Calculated properties

tetragonal Li2TlAsSe4 [I-42m, #121]
functional: SCAN0
V/N: 25.4 Å³ per atom

WCoPt2 [I4/mmm]
functional: DFT (PBEsol)
incompressibility: 306 GPa